## RuSi (Pm-3m), dissolved Ge, rich limits set by the pure elements or spontaneous vacancies, ignoring other compounds
PBEsol on r2SCAN geometries results
remark: the same calculation in r2SCAN missed its lab check; may not be converged with the cell's size; this route is in doubt
equilibrium activation energy of diffusion by Ru vacancies, from its most stable site (Ru-rich): 8.54 eV
equilibrium activation energy of diffusion by Ru vacancies, from its most stable site (Si-rich): 5.78 eV